Computed values

the reaction Ru(cod)(CO)3* → Ru(CO)3* + cod* on Ru(0001) precovered with 7.5 O per nm², 1.59 nm² cell, cod: 1,5-cyclooctadiene / rev-vdW-DF2 (remark: this method missed its lab check on clean surfaces' barriers; a ligand is bound by another atom than usual; the barrier may be far too high, as the path may not begin at the reactant's lowest pose; only an estimate, as no saddle converged) / activation energy from the adsorbed reactant: 2.09 eV
CH3CH(CH3)OH* → CH3CH(CH3)O* + H* on Cp-precovered Ir(111) (1.9 Cp/nm²), slab cell with a surface area of 1.61 nm² / RPBE//rev-vdW-DF2 (remark: the layer has a lower arrangement that the search missed; the reactant is unbound in this method, so this means little) / activation energy from the adsorbed reactant: 0.66 eV
elementary step Rh(CH2CHCH2)(CO)2* → Rh(CO)2* + CH2CHCH2* on Rh(211) at an H precoverage of 11.2 nm⁻², slab cell with a surface area of 1.07 nm² / r2SCAN+rVV10//rev-vdW-DF2 (remark: the same calculation in rev-vdW-DF2 missed its lab check on clean surfaces' barriers; the slab's lower magnetic state isn't used) / activation energy from the adsorbed reactant: 0.54 eV / saddle-point energy with respect to the gaseous reactant: -3.41 eV